Calculated properties

Formula; Space group; Functional; Energy above competing phases [meV/atom]
Sr2NbO3N; Cc; r2SCAN+rVV10; 31
Li₂B₃N₃Br₂; P321; rev-vdW-DF2; 29